Computed values

[r²SCAN-D4//ωB97X-D3(BJ)] the gas-phase dissociative ionization e⁻ + Si(O)MeF → SiMeF + O⁺ + 2 e⁻ (remark: not checked against measurements): Eth (thermochemical, 0 K) = 20.08 eV
[B2GP-PLYP-D3(BJ)//ωB97X-D3(BJ)] process SiBrI(g) + e⁻ → SiI(g) + Br⁺(g) + 2e⁻ (remark: not checked against measurements): Eth (thermochemical, 0 K) = 15.24 eV
[ωB97M-V//ωB97X-D3(BJ)] the gas-phase dissociative electron attachment e⁻ + LaHEt2 → LaEt2 + H⁻ (remark: not checked against measurements): Eth (thermochemical, 0 K) = 2.35 eV
[PBE0-D3(BJ)//ωB97X-D3(BJ)] the gas-phase dissociative electron attachment e⁻ + Al(vinyl)2 → Al(vinyl)⁻ + C2H3 (remark: not checked against measurements): Eth (thermochemical, 0 K) = 2.04 eV
[PBE0-D3(BJ)//ωB97X-D3(BJ)] the gas-phase dissociative ionization e⁻ + Pd(OH)2 → Pd(OH) + OH⁺ + 2 e⁻ (remark: not checked against measurements): Eth (thermochemical, 0 K) = 15.48 eV
[r²SCAN-D4//ωB97X-D3(BJ)] reaction SbO(OH)(g) + e⁻ → SbO⁺(g) + OH(g) + 2e⁻ (remark: not checked against measurements): Eth (thermochemical, 0 K) = 11.84 eV
[B2GP-PLYP-D3(BJ)//ωB97X-D3(BJ)] the gas-phase ion-pair formation e⁻ + MnCp(OH) → Mn(OH)⁺ + Cp⁻ + e⁻ (remark: not checked against measurements): Eth (thermochemical, 0 K) = 8.91 eV
[B2GP-PLYP-D3(BJ)//ωB97X-D3(BJ)] electron-induced dipolar dissociation of gaseous CH3CF=CH2 into H⁻ and CH2CFCH2⁺, parent molecule: 2-fluoropropene (remark: not checked against measurements): Eth (thermochemical, 0 K) = 11.66 eV
[r²SCAN-D4//ωB97X-D3(BJ)] gas-phase dissociative ionization e⁻ + HfCl2(OtBu) → HfCl2 + OtBu⁺ (rearranged) + 2 e⁻ (remark: not checked against measurements): Eth (thermochemical, 0 K) = 11.40 eV
[PBE0-D3(BJ)//ωB97X-D3(BJ)] gas-phase dissociative electron attachment e⁻ + HNsBu2 → NsBu2⁻ + H, parent molecule: di-sec-butylamine (remark: not checked against measurements): Eth (thermochemical, 0 K) = 3.04 eV
[ωB97M-V//ωB97X-D3(BJ)] electron-induced heterolytic dissociation Ni(CO)2(PF3) → Ni(CO)(PF3)⁻ + CO⁺ in the gas phase (remark: not checked against measurements; the double hybrid and the other functionals disagree): Eth (thermochemical, 0 K) = 14.99 eV
[B2GP-PLYP-D3(BJ)//ωB97X-D3(BJ)] the gas-phase dissociative ionization e⁻ + SiCl4(NHMe2) → SiCl3(NHMe2) + Cl⁺ + 2 e⁻ (remark: not checked against measurements): Eth (thermochemical, 0 K) = 17.04 eV
[ωB97M-V//ωB97X-D3(BJ)] process e⁻ + SnCl3(OCH2CF3) → SnCl3 + OCH2CF3⁻ (dissociative attachment, gas phase) (remark: not checked against measurements): Eth (thermochemical, 0 K) = 0.69 eV
[B2GP-PLYP-D3(BJ)//ωB97X-D3(BJ)] F⁻ + OsO2F⁺ ion-pair channel of gas-phase OsO2F2 under electron impact (remark: not checked against measurements): Eth (thermochemical, 0 K) = 10.05 eV
[ωB97M-V//ωB97X-D3(BJ)] gas-phase ion-pair formation e⁻ + HfCl3(OiPr) → HfCl2(OiPr)⁺ + Cl⁻ + e⁻ (remark: not checked against measurements): Eth (thermochemical, 0 K) = 8.70 eV
[PBE0-D3(BJ)//ωB97X-D3(BJ)] process InBrI(g) + e⁻ → InBr(g) + I⁺(g) + 2e⁻ (remark: not checked against measurements): Eth (thermochemical, 0 K) = 11.38 eV
[ωB97M-V//ωB97X-D3(BJ)] dipolar dissociation (DD) channel e⁻ + SiF(OSiH3) → [SiH3O]⁻ + [SiF]⁺ + e⁻ (gas phase) (remark: not checked against measurements): Eth (thermochemical, 0 K) = 9.71 eV
[B2GP-PLYP-D3(BJ)//ωB97X-D3(BJ)] gas-phase dissociative ionization e⁻ + Ti(allyl)Cl3 → Ti(allyl)Cl2⁺ + Cl + 2 e⁻ (remark: not checked against measurements): Eth (thermochemical, 0 K) = 11.14 eV
[r²SCAN-D4//ωB97X-D3(BJ)] gas-phase dissociative ionization e⁻ + GaMe3(SMe2) → GaMe3 + Me2S⁺ + 2 e⁻ (remark: not checked against measurements): Eth (thermochemical, 0 K) = 8.98 eV
[ωB97M-V//ωB97X-D3(BJ)] gas-phase dissociative electron attachment e⁻ + IrMe3 → IrMe2 + CH3⁻ (remark: not checked against measurements): Eth (thermochemical, 0 K) = 2.54 eV
[ωB97M-V//ωB97X-D3(BJ)] the gas-phase dissociative electron attachment e⁻ + IrBr(CO)3 → Ir(CO)3 + Br⁻ (remark: not checked against measurements): Eth (thermochemical, 0 K) = 0.25 eV
[CCSD(T)//ωB97X-D3(BJ)] gas-phase dissociative ionization e⁻ + isoprene → CH2CHCCH2⁺ + CH3 + 2 e⁻, parent molecule: 2-methyl-1,3-butadiene: Eth (thermochemical, 0 K) = 11.44 eV
[r²SCAN-D4//ωB97X-D3(BJ)] F⁻ + BH⁺ ion-pair channel of gas-phase BHF under electron impact (remark: not checked against measurements): Eth (thermochemical, 0 K) = 12.88 eV
[B2GP-PLYP-D3(BJ)//ωB97X-D3(BJ)] gas-phase ion-pair formation e⁻ + Ru(allyl)Cl(CO)2 → Ru(allyl)(CO)2⁺ + Cl⁻ + e⁻ (remark: not checked against measurements): Eth (thermochemical, 0 K) = 6.91 eV